At the PET-OMat-S (machine-learned potential) level, BaIn3Bi2 [C2/m] shows a formation enthalpy of -0.29 eV/atom.